Calculated properties

| Formula | Symmetry | System | Functional | Remark | Result |
|---|---|---|---|---|---|
| barium lanthanum palladium arsenide BaLaPd2As2 | P-3m1 | neutral V_La, 24-site supercell | HSE06 | - | density of states within about 0.4 eV of the Fermi energy 0.482 states/eV per atom |
| intermetallic Ir4Rh3 | I4/mmm | - | MACE-MPA-0 (machine-learned potential) | without LO-TO splitting | highest-frequency Γ mode without LO–TO splitting 206 cm^-1 |